Calculated properties

At the r²SCAN level, ordered Mg₀.₅Cd₀.₂₅Zn₀.₂₅O (No. 121) (at 300 K) shows a median mean free path Λ of thermal energy carriers of 72 nm, a median group speed of heat-conducting phonon modes of 3.5 km s⁻¹ and a median heat-carrier lifetime of 23 ps.
At the r²SCAN level, Cs₂Li₃GaO₄ (No. 72) (at 300 K) shows a median speed of the phonons responsible for heat conduction along the hardest heat-flow direction of 1.4 km s⁻¹ and a median heat-carrier lifetime in the least thermally conductive direction of 3.4 ps.
At the r²SCAN level, SrGeV₂O₈ (No. 15) (at 300 K) shows a κ_lat (a axis) of 2.4 W/m·K, a lattice contribution to the b-axis thermal conductivity of 3.9 W/m·K and a LTC along the c-axis of 2.4 W/m·K.
At the HSE06+SOC level, WAlB (Cmcm) shows an intrinsic thermopower at room temperature with a scattering rate proportional to the density of states of 10 μV K⁻¹, an intrinsic thermopower at 600 K with a scattering rate proportional to the density of states of 11 μV K⁻¹ and an intrinsic thermopower at 900 K with a scattering rate proportional to the density of states of 9 μV K⁻¹.